Mg6TiO8 in Fm-3m, cubic / B1WC / computed smallest direct gap: 5.340 eV
CH4N2Se in Pmc21, orthorhombic, +5.4% shear deformation between [100] and [001] / HSE06+D3 / computed smallest direct gap: 4.044 eV / hole mass (harmonic mean over directions): 1.128 m_e / energy relative to the unstrained cell: 0.055 meV/atom / shear stress: 0.033 GPa
BeCdSnPbP4 in I-4, tetragonal / HSE06 / computed smallest direct gap: 0.852 eV
HgIn4P4Te in R3m / HSE06 / computed smallest direct gap: 0.341 eV